DFT results

At the rev-vdW-DF2//r2SCAN+rVV10 level, the reaction O-H* + SiH3(NiPr2) → O-SiH3* + HNiPr2 (first ligand exchange) on dried amorphous SiO2, with strained, exposed Si and 1.4 free OH per nm² (1.45 nm² cell) (remark: r2SCAN+rVV10 missed its lab check on barriers; a more strongly bound state lies off this path; may bind too strongly, as part of the slab is held; one patch of a glass that a learned potential made; the gas binds more strongly elsewhere, from where a barrier would be higher) shows an intrinsic activation energy (adsorbed state to transition state) of 0.19 eV.

According to rev-vdW-DF2//r2SCAN+rVV10, the etch step Br2(g) → Br (on a further H) + Br (on the site's own Ge and its neighbour Ge), with the surface's Ge-Ge (the named bond) and Ge-H parted, which frees HBr (the first reaction of Br2 near the Ge-Ge dimer bond of (*Ge)2(*GeH)GeBr) on hydrogen-passivated Ge(100)-2×1 surface with one hydrogen atom on each dimer atom (1.28 nm² cell) (remark: r2SCAN+rVV10 missed its lab check on barriers; another bond may react more easily) has a barrier height ΔE‡ above the adsorbed pre-reaction complex of 0.24 eV, a transition-state energy relative to the separated reactants of -0.23 eV and a backward barrier of 1.08 eV.

According to HSE06-D3(BJ)//r2SCAN+rVV10, the etch step Br(g) → Br (on its neighbour Si), with the surface's Si-Si parted (the first reaction of Br• near the Si-Si dimer bond of (*Si)2(*SiF)SiF) on dimer-reconstructed Si(100)-(2×1) surface with each dimer atom capped by one F (1.18 nm² cell) (remark: this method missed its lab check on barriers; a barrierless path may exist; a lower path may exist; another bond may react more easily; its electronic state is in doubt; other bonds change too; semilocal DFT tends to lower or remove radicals' barriers; the etchant has already bound at the start; the path was followed in a higher electronic state; the saddle may be that of another motion) has an activation energy from the initial state of 0.54 eV.

At the HSE06-D3(BJ)//r2SCAN+rVV10 with a ωB97M-V cluster correction level, the etch step (*Ge)2(*SiH)Ge(OH) + H2O(g) + H2O(g) → (*Ge)(*SiH)Ge(OH)2 + *GeH + H2O(g) (H2O breaking the Ge-Ge back bond, with a second H2O as the proton's relay) on H-terminated Si0.5Ge0.5(100)-(2×1) with one H per dimer atom (1.22 nm² cell) (remark: r2SCAN+rVV10 missed its lab check on barriers; one random arrangement of the alloy) shows a barrier height ΔE‡ above the adsorbed pre-reaction complex of 2.16 eV, a transition-state energy relative to the separated reactants of 1.23 eV and a ΔE‡_rev (adsorbed products → TS) of 1.32 eV.

At the RPBE//r2SCAN+rVV10 level, the etch step CF3I(g) → CF3 (on 1 O) + I (on 1 Al), with the surface's O-Al and O-Al formed, and O-Al parted (CF3I breaking its C-I bond) on clean amorphous Al2O3 surface (1.11 nm² cell) (remark: not checked against measurements; one patch of a glass that a learned potential made) shows a barrier height ΔE‡ above the adsorbed pre-reaction complex of 1.59 eV, a transition-state energy relative to the separated reactants of 1.53 eV and a backward barrier of 2.35 eV.

At the rev-vdW-DF2//r2SCAN+rVV10 level, the etch step (*C)3CH + NF2(g) → (*C)3C• + NHF2(g) (NF2• taking H) on 1 ML H on diamond(111), i.e. one H atom per top-layer C atom (0.88 nm² cell) (remark: r2SCAN+rVV10 missed its lab check on barriers; a state is metallic, and so sensitive to the k-mesh; semilocal DFT tends to lower or remove radicals' barriers) shows a barrier height ΔE‡ above the adsorbed pre-reaction complex of 0.82 eV and an overall Ea (max. rise from any state to a later one, incl. desorption) of 1.28 eV.

At the RPBE//r2SCAN+rVV10 level, the etch step (*N)2(*NH)SiF + HF(g) → (*N)(*NH)SiF2 + *NH (HF breaking the Si-N back bond (to *N)) on amorphous Si3N4 surface terminated with 4.3 NH2 and 4.3 NH per nm² (at the Si that starts bonded to F at 1.61, N at 1.70, N at 1.78 and N at 1.82 Å, whose 1.78 Å bond breaks, 1.16 nm² cell) (remark: r2SCAN+rVV10 missed its lab check on barriers; a higher saddle may lie on the way; a proton is already shared or passed in the adsorbed state; its edge-sharing tetrahedra may be unusually reactive; one patch of a glass that a learned potential made; one site of one small amorphous model; the surface is metastable, as it has a lower form) shows a barrier height ΔE‡ above the adsorbed pre-reaction complex of 1.49 eV.

According to r2SCAN+rVV10, the etch step *ZnF + *O + HF(g) + HF(g) → *ZnF-F + *O-H + HF(g), where F is shared with Zn and Zn (HF splitting its H-F bond over ZnF and O, with a second HF as the proton's relay) on wurtzite ZnO(10-10), fluorinated, F coverage 11.9 nm⁻² (at a site with one Zn that starts bonded to O at 1.88, O at 1.93, O at 1.99 and F at 2.05 Å, 1.34 nm² cell) (remark: not checked against measurements; a barrierless path may exist; a higher saddle may lie on the way; the saddle covers only a later part of the step; the saddle may be that of another motion; the surface is metastable, as it has a lower form) has an activation energy relative to the start of the reaction path of 0.01 eV, a transition-state energy relative to the separated reactants of -1.79 eV and an overall Ea (max. rise from any state to a later one, incl. desorption) of 0.73 eV.

According to rev-vdW-DF2//r2SCAN+rVV10, the reaction CCl4(g) → CCl3* + Cl* (dissociative adsorption; CCl3 goes to the As atom and Cl to the Ga atom) at two bonded surface atoms (bare Ga and bare As) on clean GaAs (110) (1.35 nm² cell) (remark: r2SCAN+rVV10 missed its lab check on barriers) has a ΔE‡ (from the adsorbed state) of 0.40 eV, a transition-state energy relative to the separated reactants of 0.02 eV, a reverse activation barrier Ea(rev) of 1.90 eV and an Ea,overall (largest energy increase from any state to a later one) of 0.40 eV.

According to RPBE//r2SCAN+rVV10, the reaction Zn(C2H5)2(g) → ZnC2H5* + C2H5* (dissociative adsorption) at the two atoms of one dimer (bare As and bare As) on clean InAs(001)-β2(2×4) (the dimer is a top one, 2.96 nm² cell) (remark: r2SCAN+rVV10 missed its lab check on barriers; a lower path may exist) has a ΔE‡ (from the adsorbed state) of 1.56 eV, a transition-state energy relative to the separated reactants of 1.90 eV, a reverse activation barrier Ea(rev) of 2.13 eV and an Ea,overall (largest energy increase from any state to a later one) of 1.90 eV.

At the rev-vdW-DF2//r2SCAN+rVV10 level, the reaction PH3(g) + Cl* → PH2* + HCl(g) (exchange with a surface group; the two bonds swap partners) at a surface Sn atom next to Ge on Cl-covered Ge(001)-2×1 (2.56 nm² cell) (remark: not checked against measurements) shows a ΔE‡ (from the adsorbed state) of 0.72 eV, a transition-state energy relative to the separated reactants of 0.48 eV, a ΔE‡_rev (adsorbed products) of 0.38 eV and an effective energy barrier including the desorption step (largest climb from any state to any later state) of 0.72 eV.

At the r2SCAN+rVV10 level, the reaction N2H4(g) + H* → N2H3* + H2(g) (exchange with a surface group; the molecule's H atom bonds to the surface group's H atom, and the rest of the molecule stays on the surface) at a surface Ga atom on otherwise clean GaN(11-20) (1.14 nm² cell) (remark: not checked against measurements) shows an intrinsic activation energy (adsorbed state to transition state) of 1.70 eV, a transition-state energy relative to the separated reactants of -0.36 eV and a ΔE‡_rev (adsorbed products → TS) of 0.57 eV.

According to rev-vdW-DF2//r2SCAN+rVV10, the etch step (*O)Si(OH)3 + H2O(g) → *OH + Si(OH)4(g) (H2O breaking the last Si-O back bond, with a neighbouring group of the surface as the proton's relay; once the site has reacted with 2 H2O) on a-Si2N2O slab carrying 1.7 NH2, 3.4 OH and 3.4 NH per nm² of surface (at the Si that starts bonded to O at 1.62, O at 1.62, O at 1.63 and O at 1.63 Å, whose 1.62 Å bond breaks, 1.18 nm² cell) (remark: r2SCAN+rVV10 missed its lab check on barriers; its edge-sharing tetrahedra may be unusually reactive; one patch of a glass that a learned potential made; one site of one small amorphous model; the surface is metastable, as it has a lower form) has a barrier height ΔE‡ above the adsorbed pre-reaction complex of 1.33 eV, a transition-state energy relative to the separated reactants of 0.86 eV, a ΔE‡_rev (adsorbed products → TS) of 1.01 eV and an overall Ea (max. rise from any state to a later one, incl. desorption) of 1.43 eV.

According to ωB97M-V//r2SCAN+rVV10, the reaction AsH3(g) + CH3* → AsH2* + CH4(g) (exchange with a surface group; the molecule's H atom bonds to the surface group's C atom, and the rest of the molecule stays on the surface) at a surface In atom on otherwise clean 2×2 reconstruction of the InP(111)A face (a neighbouring P bears H, 1.80 nm² cell) (remark: not checked against measurements) has a ΔE‡ (from the adsorbed state) of 1.06 eV, a transition-state energy relative to the separated reactants of 0.58 eV and a ΔE‡_rev (adsorbed products) of 1.89 eV.